First-principles data

amorphous InGaZnO4 of low density (5.24 g/cm³), Zn atom (neighbours O at 1.86 and 1.97 Å; H at 1.57 Å; nearest metal Ga at 2.99 Å; 1.57 Å from the defect) at an O vacancy holding one H (charge -1; as H on metal; the missing O was bonded to 1 In and 2 Zn; nearest metals In at 1.7 Å, Zn at 1.8 Å, Zn at 1.9 Å, Zn at 2.5 Å and Zn at 3.2 Å) | HSE06 on r2SCAN geometries (remark: such values missed their lab check; a learned potential made the glass; metals trap two of the electrons, and in HSE06 such forms are almost never as stable as charge +1) | electric quadrupole interaction constant C_Q(⁶⁷Zn): 52.8 MHz | electric field gradient asymmetry parameter: 0.57